Computed values

Compound & Symmetry & Case & Method & Remark & Result \\
\hline
monoclinic KNa2POS3 & Cm & (001) biaxial strain, ε = +3% & AM05 & - & calculated minimum direct band gap 3.240 eV \\
rhombohedral GaAl4P5 & R3m & - & GGA-PBEsol & doubtful & c-axis lattice thermal conductivity at 300 K 26.00 W m-1 K-1 \\